With r2SCAN+D3(BJ), we obtain for Hf3VN4 [Pm-3m] (remark: not the ground state) a total magnetic moment per atom of 0.32 μB per atom.
Calculations on TiVO4 [C2/m] with MVS yield a total magnetic moment per atom of 0.17 μB per atom.
Calculations on VFeSb [P63/mmc] with DFT-r2SCAN yield a total magnetic moment per atom of 0.79 μB per atom.
Calculations on FePdNi3 [P-1] with DFT-HSE06 yield a total magnetic moment per atom of 1.21 μB per atom.